| compound | symmetry | case | theory | remark | ΔE_f [eV atom⁻¹] | expt. |
|---|---|---|---|---|---|---|
| Ir2BiSbSe2 | P21 | - | PET-MAD-S 1.6 (machine-learned potential) | - | -0.43 | - |
| CaAl2Si2-type BaMg2As2 | - | - | r²SCAN | - | -1.16 | - |
| RuCo3Ni3Zn | Fmm2 | - | SCAN+rVV10 | doubtful: it includes the strain energy of another functional's geometry | 0.04 | - |
| Rb2CdSnTe4 | I-42m | - | r2SCAN+SOC | doubtful: it includes the strain energy of another functional's geometry | -0.80 | - |
| Sr2CaNi9 | R3m | - | r²SCAN | - | -0.01 | - |
| AuRhGeS4 | Imma | - | WC | doubtful: it includes the strain energy of another functional's geometry | -0.42 | - |
| Ba2Mg6Ge3 | P-62m | - | LAK | - | -0.31 | - |
| HfTi2AlN | Cmcm | - | HSE | doubtful: it includes the strain energy of another functional's geometry | -1.05 | - |
| Ga3PAsSb | Cmc21 | - | HSE | - | -0.37 | - |
| RhCoCu2Al6 | P3m1 | - | HSE | doubtful: it includes the strain energy of another functional's geometry | -0.46 | - |
| ordered Cd0.4Hg0.4Zn0.2S | I-4m2 | - | r2SCAN+SOC | doubtful: it includes the strain energy of another functional's geometry | -0.62 | - |
| Ba2Pd6CuP | R-3m | - | GGA-PBEsol | - | -0.49 | - |
| In5GaTeSe5 | Cm | sheet, layer count 1 | SCAN | doubtful: it includes the strain energy of another functional's geometry | -0.55 | - |
| In7GaSe8 | R3m | - | r2SCAN+rVV10 | - | -0.65 | - |
| Zn4Cd3InGa4 | I4mm | - | GGA-PBEsol | - | 0.06 | - |
| ordered Mg0.5Hg0.25Zn0.25S | P3m1 | - | PBEsol+D3(BJ) | doubtful: it includes the strain energy of another functional's geometry | -1.00 | - |
| ordered Mg0.5Hg0.5SiP2 | I-4 | - | GGA-PBEsol | - | -0.27 | - |
| Hf5Ru4In | P4/mmm | - | MS-PBEl | doubtful: it includes the strain energy of another functional's geometry | -0.69 | - |
| ordered Sb2S0.5Te2.5 | C2/m | sheet, layer count 1 | r2SCAN+D3(BJ) | - | -0.09 | - |
| NbAu2 | I4/mmm | - | HSE | doubtful: it includes the strain energy of another functional's geometry | -0.11 | - |
| ScZrGe4 | Amm2 | - | r²SCAN | - | -0.62 | - |
| IrPt3Ni3 | R-3 | - | r²SCAN | - | -0.02 | - |
| CoAl3 | P42/mnm | - | GGA-PBEsol | - | -0.40 | CoAl3 (phase not stated): formation enthalpy -36.4 kcal/mol, or -0.395 eV/atom (298 K) |
| BiTaO4 | P-1 | - | HSE | - | -2.25 | - |